The point defect V_{Hf} in magnesium hafnium oxide MgHf2O5 (space group Cmcm, orthorhombic) was studied in r2SCAN with HSE06 band edges, where its N_unpaired (q = +2) equals 2, its N_unpaired (q = +1) equals 1, its N_unpaired (q = 0) equals 0.00, its N_unpaired (q = -1) equals 1, its N_unpaired (q = -2) equals 0.00 and its N_unpaired (q = -3) equals 1.

Within r2SCAN+rVV10 with HSE06 band edges, Zr on Sc's site in Sc2GeSe4 (space group Fd-3m) (remark: further charges may be stable) is found to have a N_unpaired (q = +1) of 0.00 and a N_unpaired (q = -1) of 2.

Within r2SCAN with HSE06 band edges, interstitial B in Na3BP2 (space group P21/c) (remark: further charges may be stable) is found to have a N_unpaired (q = +3) of 0.00, a N_unpaired (q = +1) of 0.00, a N_unpaired (q = 0) of 1, a N_unpaired (q = -1) of 0.00 and a N_unpaired (q = -2) of 1.

Within r2SCAN with HSE06 band edges, the point defect As_{Si} in beta-silicon triboride (Wyckoff 8i, at 0.23 0.25 0.56 in direct coordinates) is found to have a N_unpaired (q = +1) of 0.00 and a N_unpaired (q = 0) of 1.

F on O's site in Li3Zn2SbO6 (space group C2/m) (site 4i at 0.26 0 0.73) was studied in r2SCAN with HSE06 band edges, where its N_unpaired (q = +1) equals 0.00, its N_unpaired (q = 0) equals 1 and its N_unpaired (q = -1) equals 0.00.

The point defect Hf_{Ca} in calcium hafnium oxide Ca6HfO8 (space group Fm-3m, cubic) was studied in r2SCAN with HSE06 band edges, where its N_unpaired (q = +2) equals 0.00, its N_unpaired (q = +1) equals 1 and its N_unpaired (q = -1) equals 3.

The point defect Mg_{Ca} in cotunnite-type calcium fluoride was studied in r2SCAN with HSE06 band edges (remark: further charges may be stable), where its N_unpaired (q = +1) equals 1, its N_unpaired (q = 0) equals 0.00 and its N_unpaired (q = -2) equals 0.00.

The point defect N_{i} in B1 yttrium mononitride was studied in r2SCAN with HSE06 band edges, where its N_unpaired (q = +1) equals 2, its N_unpaired (q = 0) equals 1 and its N_unpaired (q = -1) equals 0.00.

Within r2SCAN+rVV10 with HSE06 band edges, the point defect C_{O} in β-vanadium(V) oxide (space group P21/m, monoclinic) (2e site (0.68, 0.25, 0.0)) is found to have a N_unpaired (q = +4) of 0.00 and a N_unpaired (q = +3) of 1.

N on S's site in Tl2SiS3 (space group P-1) (site 2i at 0.48 0.75 1.0) was studied in r2SCAN+rVV10 with HSE06 band edges (remark: further charges may be stable), where its N_unpaired (q = 0) equals 1 and its N_unpaired (q = -1) equals 0.00.

Within r2SCAN with HSE06 band edges, the point defect O_{Sb} in magnesium tantalum iridium antimonide MgTa2Ir3Sb3 (space group Cc, monoclinic) (at (0.27, 0.42, 0.75), Wyckoff 4a) (remark: further charges may be stable) is found to have a N_unpaired (q = 0) of 1, a N_unpaired (q = -1) of 0.00 and a N_unpaired (q = -3) of 0.00.

The point defect Mg_{Y} in YBi(PO4)2 (space group I-4m2, tetragonal) was studied in r2SCAN with HSE06 band edges (remark: further charges may be stable), where its N_unpaired (q = 0) equals 1 and its N_unpaired (q = -1) equals 0.00.

The point defect Na_{Pb} in NaPbB5O9 (space group P21/c, monoclinic) was studied in r2SCAN with HSE06 band edges (remark: further charges may be stable), where its N_unpaired (q = 0) equals 1 and its N_unpaired (q = -1) equals 0.00.

The point defect V_{Mo} in molybdenum dinitride (space group P63/mmc, hexagonal) was studied in r2SCAN with HSE06 band edges (remark: further charges may be stable), where its N_unpaired (q = 0) equals 0.00, its N_unpaired (q = -1) equals 1, its N_unpaired (q = -3) equals 1 and its N_unpaired (q = -4) equals 0.00.

The point defect O_{Cl} in lithium niobium chloride LiNb6Cl19 (space group Pmma, orthorhombic) (on the 4j site with fractional coordinates 0.05, 0.5, 0.34) was studied in r2SCAN+rVV10 with HSE06 band edges, where its N_unpaired (q = +1) equals 0.00, its N_unpaired (q = 0) equals 1 and its N_unpaired (q = -1) equals 0.00.

The point defect Pb_{Tl} in thallium copper thorium selenide TlCuThSe3 (space group Cmcm, orthorhombic) was studied in r2SCAN+rVV10 with HSE06 band edges, where its N_unpaired (q = +1) equals 0.00, its N_unpaired (q = 0) equals 1 and its N_unpaired (q = -1) equals 0.00.